First-principles data

Q: What does DFT-PBEsol give for Al2GaPt [Cmcm]?
A: The Debye temperature from elastic constants is 279.7 K.